compound  case  method  remark  ²H quadrupole coupling constant C_Q [MHz]  quadrupolar asymmetry parameter η_Q
amorphous-phase InGaZnO4  H atom (neighbours In at 1.87 Å (which has 5 O), Ga at 1.87 Å (4 O); nearest O at 2.49 and 2.68 Å) at interstitial H (charge -1; as H on metal; nearest metals Ga at 1.9 Å, In at 1.9 Å, Ga at 3.2 Å, Ga at 3.2 Å and Ga at 3.4 Å)  LAK on r2SCAN geometries  such values missed their lab check, which had only other elements; a learned potential made the glass; usually not the lowest form at this charge; includes a lasting rearrangement of the glass  0.054  0.22